{"compound": "CS14", "space_group": "R-3m", "system": "at 3 GPa", "method": "r2SCAN+D4", "remark": "doubtful", "electron band mass [mₑ]": 1.26}
{"compound": "Mo2VReS8", "space_group": "Imm2", "method": "optB88-vdW", "electron band mass [mₑ]": 0.74}
{"compound": "ScInAlN3", "space_group": "P3m1, #156", "system": "+1.2% uniaxial strain along [0001]", "method": "PBEsol", "electron band mass [mₑ]": 0.26}
{"compound": "GaVO4", "space_group": "I41/a, #88", "method": "SCAN+rVV10", "electron band mass [mₑ]": 1.90}
{"compound": "SiCl3", "space_group": "R-3, #148", "method": "mTASK", "electron band mass [mₑ]": 2.82}
{"compound": "CsRbAgBi", "space_group": "Amm2, #38", "method": "r2SCAN", "electron band mass [mₑ]": 0.21}
{"compound": "ZnTe", "space_group": "P6422, #181", "system": "at 4 GPa", "method": "HSE06", "electron band mass [mₑ]": 0.24, "experiment": "ZnTe (F-43m) at ambient pressure: electron mass = 0.116 m_e (magneto-optical)"}
{"compound": "Zn3SiO2F6", "space_group": "P-3m1", "method": "LDA", "electron band mass [mₑ]": 0.49}
{"compound": "baddeleyite-type HfO2", "method": "r2SCAN", "electron band mass [mₑ]": 1.37}
{"compound": "BaBiAsO6", "space_group": "P312, #149", "method": "r2SCAN", "electron band mass [mₑ]": 0.50}
{"compound": "Pb2CdSnSe4", "space_group": "R-3m, #166", "method": "HISS", "electron band mass [mₑ]": 0.16}
{"compound": "BaCdH4F8", "space_group": "F222, #22", "system": "on the lattice of SrCdH4F8", "method": "r2SCAN", "electron band mass [mₑ]": 0.59}